First-principles data

formula; symmetry; functional; remark; log moment slope with log volume; hydrostatic bulk modulus [GPa]
C4 Fe1 Ho2; Ibam; r2SCAN meta-GGA; 4f moments left out; 3.40; 156
Au3 Ba8 Zn1; R-3m; r²SCAN+rVV10; -; -2.48; 11.2
Al9 Pd3 Sc2; C2/c; r2SCAN meta-GGA; -; 2.07; 118
Ti2Ni3In2; R-3m; r2SCAN meta-GGA; -; 1.33; 123